Crystal  Symmetry  System  Functional  Remark  Result
the reaction Ru(C2H5)Cp(CO)2(g) + 2/5 chd(g) → Ru(s) + 14/15 C6H6(g) + 19/10 C2H4(g) + 2 CO(g)  -  chd: 1,3-cyclohexadiene  CCSD(T) with measured sublimation enthalpies  -  ΔH_rxn(298 K) 1.38 eV
alpha-quartz silica  -  defect pair of an oxygen vacancy defect and an aluminum substitutional on silicon (VO–AlSi), minimum-energy configuration at every charge state  hybrid DFT (HSE06)  not checked against measurements  P_min (q = +1, EF at VBM), lowest principal value of the elastic dipole tensor Pij (P > 0 for expansion) -3.7 eV; middle of the three eigenvalues of the elastic dipole P, charge state q = +1, Fermi level pinned at the VBM, P > 0 for expansion 2.2 eV; largest principal value of the elastic dipole tensor in charge state +1 with the Fermi level at the VBM (positive for lattice expansion) 5.2 eV
amorphous InGaZnO4 of low density (5.53 g/cm³)  -  O atom (bonded to 1 Ga and 2 Zn; 2.98 Å from the defect) at interstitial H (charge -1; as H on metal; nearest metals Zn at 1.7 Å, Zn at 1.7 Å, Ga at 3.3 Å, Zn at 3.5 Å and In at 3.7 Å)  HSE06 on r2SCAN geometries  such values missed their lab check; a learned potential made the glass; usually not the lowest form at this charge  nuclear quadrupole coupling constant C_Q of ¹⁷O 4.85 MHz
polar orthorhombic hafnium oxide  Pca2_1  interstitial hydrogen atom (H_i), spin state with total moment 1 μB for defect charge 0 and 0 μB for defect charge -1, metastable form of the defect at charge 0  hybrid DFT (HSE06)  one charge is never the lowest (negative U); such energies were too low in their lab check  classical (Franck-Condon) emission energy for radiative electron capture at charge 0 1.01 eV; vertical electron photoionization energy of the defect in charge state -1 5.33 eV; vertical transition energy for radiative hole capture, initial charge state -1 0.75 eV; vertical absorption energy for exciting a valence band electron to the defect at charge 0 5.08 eV
single Ru adatom on one pseudomorphic layer of Zn grown on Cu(111)  -  -  transition-state theory on r2SCAN+rVV10  not checked against measurements; the adatom is metastable, as it's lower once it enters or rearranges the surface; functionals disagree on its spin; the added element's arrangement is assumed  Γ_hop per path in the easiest direction at 25 °C 1.5e+07 s⁻¹; Γ_hop per path in the easiest direction at 100 °C 1.7e+08 s⁻¹; Γ_hop per path in the easiest direction at 250 °C 2.9e+09 s⁻¹; Γ_hop per path in the easiest direction at 400 °C 1.4e+10 s⁻¹